Simulation summary

With rigid-ion Morse (force field), we obtain for the (0001) surface of ilmenite-type MgSnO3 (space group R-3) (13.9 Å film) a surface energy of 0.98 J/m2.

With MS2, we obtain for the TiTaSi2 (11-20) surface (space group P-6m2) (4.4 Å film) (remark: doubtful: it includes the strain energy of another functional's geometry) a surface energy of 2.09 J/m2.

With MACE-MPA-0 (machine-learned potential), we obtain for the CoNi2Si6 (100) surface (space group Immm) (7.6 Å film) a surface energy of 1.33 J/m2.

Calculations on the PdNi2 (10-10) surface (space group P-3m1) (6.9 Å film) with PBE yield a surface energy of 1.76 J/m2.

Calculations on the MoC (10-10) surface (space group P63/mmc) (5.0 Å film) with PBE yield a surface energy of 2.29 J/m2.

Calculations on the HfMoN2 (11-20) surface (space group P-6m2) (7.2 Å film) with PBEsol yield a surface energy of 1.36 J/m2.

Calculations on the CoNiAl2 (110) surface (space group P4/mmm) (6.1 Å film) with EAM (force field) yield a surface energy of 2.45 J/m2.

With r2SCAN, we obtain for the Mo2CoS4 (110) surface (space group C2/m) (9.2 Å film) a surface energy of 1.04 J/m2.

Calculations on the (110) surface of chalcopyrite InGaP2 (space group I-42d) (6.0 Å film) with PBE (remark: doubtful: it includes the strain energy of another functional's geometry) yield a surface energy of 0.68 J/m2.

With WC, we obtain for the wurtzite GaP (11-20) surface (3.9 Å film) (remark: doubtful: it includes the strain energy of another functional's geometry) a surface energy of 0.69 J/m2. As measured, GaP (zinc-blende, F-43m) has a surface energy of 1.9 J/m² ((110) face).

Calculations on the CaZrAl2Pb2 (100) surface (space group I4mm) (6.4 Å film) with LDA yield a surface energy of 1.06 J/m2.

Calculations on the (001) surface of rock-salt PbSe (space group Fm-3m) (9.3 Å film) with PBE yield a surface energy of 0.22 J/m2.

Calculations on the (100) surface of CoPdNi (space group I4mm) (6.6 Å film) with PET-OMat-S (machine-learned potential) yield a surface energy of 2.02 J/m2.

With PBE, we obtain for the face-centered cubic Pd (001) surface (5.9 Å film) (remark: doubtful: it includes the strain energy of another functional's geometry) a surface energy of 1.66 J/m2. Experiment gives Pd (fcc, Fm-3m) a mean surface energy of 2.1 J/m².

With SevenNet-l3i5 (machine-learned potential), we obtain for the (001) surface of YIn2N3 (space group Immm) (10.0 Å film) a surface energy of 1.65 J/m2.

With PBEsol, we obtain for the arsenopyrite-type FeSbS (010) surface (11.7 Å film) (remark: doubtful) a surface energy of 1.22 J/m2.

With PBEsol, we obtain for the (0001) surface of AlP (space group R-3m) (13.2 Å film) a surface energy of 1.53 J/m2.

With MACE-MPA-0 (machine-learned potential), we obtain for the (10-10) surface of Hf2CO (space group R-3m) (4.7 Å film) a surface energy of 2.29 J/m2.

With MACE-MPA-0 (machine-learned potential), we obtain for the Li5NCl2 (11-20) surface (space group R-3m) (5.4 Å film) a surface energy of 0.46 J/m2.

Calculations on the Co2Pd (100) surface (space group Immm) (3.9 Å film) with vdW-DF (remark: doubtful: it includes the strain energy of another functional's geometry) yield a surface energy of 1.93 J/m2.

With PBE, we obtain for the RhPt (10-10) surface (space group R-3m) (4.7 Å film) a surface energy of 2.11 J/m2.

Calculations on the Ag2Al5 (11-20) surface (space group R-3m) (7.2 Å film) with EAM (force field) yield a surface energy of 1.07 J/m2.

With PET-OMAD-S (machine-learned potential), we obtain for the delta-WN (11-20) surface (space group P-6m2) (8.6 Å film) a surface energy of 1.88 J/m2.

With PBEsol, we obtain for the Cs2CuNbSe4 (100) surface (space group Fddd) (4.3 Å film) a surface energy of 0.87 J/m2.